## short-circuited Ni(001)/Hf0.5Zr0.5O2(001)/Ni(001) capacitor with the film in the ferroelectric Pca2_1 phase, ferroelectric: ordered alloy, 8 cation layers, single domain, electrodes: FCC Ni strained to the ferroelectric, interfaces: abrupt, polarization reference: cubic fluorite
r²SCAN+rVV10 results
remark: not checked against measurements
minimum principal strain of the electrode matched to the film (tensile positive): -3.2 %
higher principal misfit strain in the electrode fitted to the film (+ tensile, − compressive): 0.8 %

## short-circuited W(110)/Pca2_1-Hf0.5Zr0.5O2(001)/W(110) heterostructure, single-domain cation-ordered film of 6 cation layers, sharp interfaces, bcc W electrodes strained to the film lattice, P relative to cubic fluorite
r²SCAN+rVV10 results
remark: not checked against measurements
minimum principal strain of the electrode matched to the film (tensile positive): 0.3 %
higher principal misfit strain in the electrode fitted to the film (+ tensile, − compressive): 2.1 %

## short-circuited Pd(001)/BaTiO3(001)/Pd(001) capacitor with a tetragonal P4mm film, 17 cation planes thick, ending in BaO, fcc Pd strained to fit the film, abrupt single-domain model
r²SCAN+rVV10 results
remark: not checked against measurements
minimum principal strain of the electrode matched to the film (tensile positive): 1.7 %
higher principal misfit strain in the electrode fitted to the film (+ tensile, − compressive): 1.7 %

## short-circuited Ir(001)/BaTiO3(001)/Ir(001) capacitor with a tetragonal P4mm film, 16 cation planes thick, ending in TiO2 below and BaO above, fcc Ir strained to fit the film, abrupt single-domain model
r²SCAN+rVV10 results
remark: not checked against measurements
minimum principal strain of the electrode matched to the film (tensile positive): 3.1 %
higher principal misfit strain in the electrode fitted to the film (+ tensile, − compressive): 3.1 %

## a shorted capacitor of tetragonal (P4mm) BaTiO3 (001) between SrO-ended SrRuO3(001) electrodes, 17 cation planes thick, ending in TiO2, cubic perovskite SrRuO3 strained to fit the film, abrupt single-domain model
r²SCAN+rVV10 results
remark: not checked against measurements
minimum principal strain of the electrode matched to the film (tensile positive): 1.2 %
higher principal misfit strain in the electrode fitted to the film (+ tensile, − compressive): 1.2 %

## polar Pca2_1 ZrO2(001) slab between the C faces of two TaC(111) electrodes shorted together, monodomain film of 8 cation layers, rocksalt TaC electrodes strained to the film lattice, sharp interfaces, P relative to cubic fluorite
r²SCAN+rVV10 results
remark: not checked against measurements
minimum principal strain of the electrode matched to the film (tensile positive): -3.6 %
higher principal misfit strain in the electrode fitted to the film (+ tensile, − compressive): -3.4 %

## tetragonal-phase (P4mm) PbZr0.5Ti0.5O3(001) with IrO2-terminated SrIrO3(001) top and bottom contacts shorted together, 17 cation planes thick, ending in PbO, ordered alloy, cubic perovskite SrIrO3 strained to fit the film, abrupt single-domain model
r²SCAN+rVV10 results
remark: not checked against measurements
minimum principal strain of the electrode matched to the film (tensile positive): 0.7 %
higher principal misfit strain in the electrode fitted to the film (+ tensile, − compressive): 0.7 %

## a shorted capacitor of tetragonal (P4mm) PbTiO3 (001) between Ag(001) electrodes, 17 cation planes thick, ending in PbO, fcc Ag strained to fit the film, abrupt single-domain model
r²SCAN+rVV10 results
remark: not checked against measurements
minimum principal strain of the electrode matched to the film (tensile positive): -5.0 %
higher principal misfit strain in the electrode fitted to the film (+ tensile, − compressive): -5.0 %

## t-phase (P42/nmc) HfO2(100) capacitor with shorted top and bottom Mo(110) electrodes, 8 cation planes thick, clamped to the polar phase's lattice, pseudocubic indices, fourfold axis in the plane along the polar phase's long axis, bcc Mo strained to fit the film, abrupt single-domain model
r²SCAN+rVV10 results
remark: not checked against measurements
minimum principal strain of the electrode matched to the film (tensile positive): 0.3 %
higher principal misfit strain in the electrode fitted to the film (+ tensile, − compressive): 2.1 %

## a shorted capacitor of polar (Pca21) Hf0.5Zr0.5O2 (111) between Ru(0001) electrodes, 6 cation planes thick, ordered alloy, at -1% biaxial strain, hcp Ru strained to fit the film, abrupt single-domain model, polarization counted from cubic fluorite
r²SCAN+rVV10 results
remark: not checked against measurements
minimum principal strain of the electrode matched to the film (tensile positive): -1.1 %
higher principal misfit strain in the electrode fitted to the film (+ tensile, − compressive): 1.6 %

## a shorted capacitor of wurtzite GaN (0001) between RhAl(110) electrodes, 8 cation planes thick, CsCl-type RhAl strained to fit the film, abrupt single-domain model
r²SCAN+rVV10 results
remark: not checked against measurements
minimum principal strain of the electrode matched to the film (tensile positive): -7.4 %
higher principal misfit strain in the electrode fitted to the film (+ tensile, − compressive): -5.5 %

## short-circuited metal-insulator-metal stack of hexagonal wurtzite Al0.67Sc0.33N(0001) with MoO2-terminated SrMoO3(001) on both sides, 8 cation planes thick, ordered alloy with zigzag chains of the rarer cation, cubic perovskite SrMoO3 strained to fit the film, single domain
r²SCAN+rVV10 results
remark: not checked against measurements
minimum principal strain of the electrode matched to the film (tensile positive): 0.1 %
higher principal misfit strain in the electrode fitted to the film (+ tensile, − compressive): 4.5 %